Ti2ZnN MAX phase / SG4 / volume per atom 12.8 Å³ per atom